| Compound | Symmetry | Case | Theory | Result |
|---|---|---|---|---|
| Mn3Sb2 | No. 166 | (10-11) face, 4.5 Å thick | r²SCAN | theoretical bandgap 0.0 eV |
| IrTiV3Zr | No. 160 | - | HSEsol | DOS within ~0.4 eV of EF 0.395 states/eV per atom |
| AgLa3O6 | No. 10 | (110) face, 9.5 Å thick | HSE | E_vac − E_VBM 6.3 eV |
| Ru4FeIr4 | I4/mmm | - | PBEsol+DMFT | largest screened d-shell local moment in the paramagnetic phase 1.308 μ_B; maximum short-time (τ = 0) d-shell moment 2.222 μ_B; m*/m_band 1.612 |